DFT results

Formula, Symmetry, System, Theory, Remark, Result
Ir, Fm-3m, "Mn-C pair (Mn on Ir's site and interstitial C), 108-site supercell, 4.32 Å apart, sharing 1 host neighbour, C beside 6 Ir", r²SCAN, -, nearest C–Ir separation 2.03 Å
elementary step H₂O* + Br* ⟶ HBr* + OH* on Br-precovered Mo(321) at 6.3 Br per nm², -, periodic surface cell of 1.11 square nanometres, harmonic transition-state theory on rev-vdW-DF2, this method missed its lab check on clean surfaces' barriers; the saddle has no imaginary mode on a rigid slab; the saddle is mainly another motion than the bond's breaking, "200 °C forward rate constant per site at unit coverages, log10(k/s⁻¹) 4.3; 300 °C forward rate constant per site at unit coverages, log10(k/s⁻¹) 5.7; 400 °C forward rate constant per site at unit coverages, log10(k/s⁻¹) 6.8; log10 of the backward rate constant in site⁻¹ s⁻¹ at 300 °C and unit coverages 9.4"
amorphous InGaZnO4 (cooled at 3 K/ps), -, "Ga atom (neighbours O at 1.80, 1.83 and 1.83 Å; H at 1.70 Å; nearest metal Zn at 3.16 Å; 1.7 Å from the defect) at an O vacancy holding one H (charge +1; as H on metal; the missing O was bonded to 1 In, 1 Ga and 1 Zn; nearest metals Ga at 1.9 Å, Zn at 1.9 Å, In at 2.2 Å, Ga at 3.5 Å and Ga at 3.5 Å)", LAK on r2SCAN geometries, such values missed their lab check; a learned potential made the glass, ⁷¹Ga QCC (C_Q) 12.2 MHz; asymmetry parameter η of the electric field gradient tensor 0.63
4H-SiC, -, "phosphorus-on-carbon substitution neighboring a carbon self-interstitial (P_C–Cᵢ), at a hexagonal (h) C lattice site, total spin moment 0 μB in the +3 charge state and 1 μB in the +2 charge state, a metastable rather than ground state in the +2 charge state", r²SCAN, it has rearranged away from the named sites; the pair isn't bound at some charges, ΔQ (+3/+2) 1.50 amu^½ Å; maximum ionic displacement between the +3 and +2 charge states 0.20 Å
alpha-quartz SiO₂, P3₂21, "phosphorus-on-silicon substitution neighboring a zirconium-on-silicon substitution (PSi–ZrSi), charge 0, spin 1/2, about C1 symmetry, nucleus: P with 4 O at 1.58 to 1.73 Å, part of the defect and with the most spin", DD-PBE0 on HSE06 geometries, this charge is never the stable one; the isotropic part lacks core polarization, A_iso(³¹P) 3424 MHz; dipolar ³¹P hyperfine coupling T (A∥ = A_iso + 2T) 158 MHz
reaction 1/2 [RhCl(CO)2]2(g) + 1/6 B2H6(g) → Rh(s) + 1/3 BCl3(g) + 2 CO(g) + 1/2 H2(g), -, -, optB88-vdW//rev-vdW-DF2, "this method missed its lab check, putting depositions too far uphill", "ΔG_rxn (200 °C, each gas at 1 bar) -0.37 eV"
"MoSSe homobilayer with atomic sequence Se-Mo-S-S-Mo-Se from the bottom, on the sliding pathway from AbA BcB to AbA CaC", -, "P⊥ = 1 GPa, sites bottom → top, anions uppercase", optB86b-vdW, not checked against measurements; sensitive to the choice of valence shells, shear DW energy (FK model) 1.108 eV/nm; tensile domain-wall energy per unit length in the FK model 1.778 eV/nm; Frenkel–Kontorova soliton width for a tensile wall 5.17 nm
amorphous Ga-Zn mixed oxide with a molar Ga-to-Zn ratio of 1:5, -, "O atom (bonded to 2 Ga and 1 Zn at 1.83 to 2.02 Å), sample 4, generated by quenching, no defect introduced", r²SCAN, "such values missed their lab check; a learned potential made the glass; the sign means little, as η is near 1", C_Q (e²qQ/h) of ¹⁷O -4.66 MHz; asymmetry parameter η of the electric field gradient tensor 0.95
Ru(0001) with no preadsorbed species, -, "band of the antisymmetric N-C stretch of CH3 bonded to N (the highest in wavenumber of 3 such; one mode per cell) at the reacting site after the step Ti(NMe2)4 → Ti(NMe2)3* + NMe2*, slab model with a cell area of 1.0 nm²", GGA-PBEsol, such values missed their lab check in r2SCAN+rVV10; the product may have lower forms, wave number (harmonic) 1169 1/cm
bare GeO₂(110) in the rutile structure, -, "ordered monolayer of the sulfonic acid C12H26O3S (R-SO3H → RSO3* + H*, R = dodecyl, H* on a surface anion), surface density 4.2 molecules per nm², 3 in each cell", r2SCAN+rVV10 on rev-vdW-DF2 geometries, this kind of calculation missed its lab check; sensitive to the slab's thickness; such changes were mostly too negative; not every molecule is bonded to the surface, coating-induced work function change Δφ from the vacuum level shift under flat-band conditions -1.20 eV
"lithium- and gallium-codoped wurtzite ZnO, with 16.7% and 16.7% of cation sites occupied, respectively", -, "zero external stress, random alloy modelled by one Zn₃₂Li₈Ga₈O₄₈ SQS", r2SCAN+rVV10, -, mass per unit volume 5.278 g/cm³; effective polar phonon frequency (⊥ c) 391 1/cm; effective polar-mode frequency along the c-axis 378 1/cm
"amorphous mixed oxide of indium, gallium and zinc in the atomic proportions 2:3:1", -, "O atom (neighbours Ga at 1.85 Å (which has 4 O), In at 2.09 Å (5 O), In at 2.21 Å (5 O); 2.16 Å from the defect) at an O vacancy (charge +1; the missing O was bonded to 1 In and 2 Ga; nearest metals Ga at 1.8 Å, In at 2.0 Å, Ga at 2.2 Å, Zn at 3.0 Å and In at 3.2 Å)", r²SCAN, a learned potential made the glass; this form is never the stable one in HSE06, s-projected atomic spin population (PAW sphere) 0.006 electrons; spin-up minus spin-down p occupancy of the atom's PAW sphere 0.060 electrons